We ran PET-OMat-S (machine-learned potential) on Cu2GaAsSe4 (I-42m) and found that its wavenumber of the lowest-lying optical phonon at the Brillouin zone centre (negative if imaginary) is 51.34 cm⁻¹.
We ran PBEsol on TaNbNi (Fmmm) and found that its wavenumber of the lowest-lying optical phonon at the Brillouin zone centre (negative if imaginary) is 82.04 cm⁻¹.